Task: estimate the GGA-PBEsol result for Zr3GeO8 (Pmmm).
Answer: formation energy -2.9 eV/atom

Q: What does MS-B86bl give for TeSeO4 (C2221)?
A: The formation energy is -0.7 eV/atom.